Simulation summary

Q: What does r2SCAN+U give for the (131) face of ferric antimonate [Cmmm] (top layer O, then O and FeSb)?
A: The occupied surface-state energy referenced to the valence band top is 0.17 eV and the mean tensile surface stress (τ$_{11}$ + τ$_{22}$)/2 is 0.9 N/m.

Q: What does r2SCAN give for the (21-34) surface of Lu3AlO6 [R-3] (ending in LuO over LuO2)?
A: The occupied surface-state energy referenced to the valence band top is 0.74 eV, the onset of empty surface states below the bulk CB edge is 1.33 eV and the mean tensile surface stress (τ$_{11}$ + τ$_{22}$)/2 is 0.3 N/m.

Task: estimate the r2SCAN result for the (010) face of NaCdVO$_{4}$ [Cmcm] (top layer 2 O, then Na).
Answer: occupied surface-state energy referenced to the valence band top 0.40 eV, onset of empty surface states below the bulk CB edge 0.13 eV and mean tensile surface stress (τ$_{11}$ + τ$_{22}$)/2 1.6 N/m

Task: estimate the r2SCAN result for the (110) face of La$_{3}$NbO$_{7}$ [Pnma] (top layer half a layer of O, then O, O, 2 O, 2 O, 2 La, La$_{2}$Nb$_{2}$, 2 La, 2 O, 2 O, O, O, 2 O and O).
Answer: occupied surface-state energy referenced to the valence band top 0.16 eV and mean tensile surface stress (τ$_{11}$ + τ$_{22}$)/2 1.5 N/m

Task: estimate the r2SCAN+U result for the (010) face of MnGa$_{2}$F$_{6}$ [C2/c] (top layer 2 F, then 2 F).
Answer: occupied surface-state energy referenced to the valence band top 0.18 eV and mean tensile surface stress (τ$_{11}$ + τ$_{22}$)/2 0.4 N/m

Q: What does r2SCAN give for the (100) face of LaZn$_{2}$PN$_{4}$ [I-42m] (top layer 2 N, then LaZn$_{2}$P)?
A: The occupied surface-state energy referenced to the valence band top is 0.53 eV, the onset of empty surface states below the bulk CB edge is 0.60 eV and the mean tensile surface stress (τ$_{11}$ + τ$_{22}$)/2 is 3.2 N/m.

Task: estimate the r2SCAN result for the (111) face of pyrite-type tin(IV) oxide (top layer 3 O, then Sn$_{4}$O$_{2}$).
Answer: occupied surface-state energy referenced to the valence band top 0.40 eV and mean tensile surface stress (τ$_{11}$ + τ$_{22}$)/2 3.5 N/m

Q: What does r2SCAN give for the (100) face of ditantalum pentoxide [C2/m] (top layer O, then TaO)?
A: The occupied surface-state energy referenced to the valence band top is 1.32 eV and the mean tensile surface stress (τ$_{11}$ + τ$_{22}$)/2 is 4.5 N/m.

Q: What does r2SCAN+U give for the (11-2) face of RbCrV$_{2}$O$_{7}$ [P2/c] (top layer half a layer of O, then half a layer of O and O)?
A: The occupied surface-state energy referenced to the valence band top is 0.36 eV and the mean tensile surface stress (τ$_{11}$ + τ$_{22}$)/2 is 0.7 N/m.

Task: estimate the r2SCAN result for the (100) face of barium zinc oxide [Cmcm] (top layer BaZnO$_{2}$, then BaZnO$_{2}$).
Answer: occupied surface-state energy referenced to the valence band top 0.13 eV, onset of empty surface states below the bulk CB edge 0.31 eV and mean tensile surface stress (τ$_{11}$ + τ$_{22}$)/2 -0.2 N/m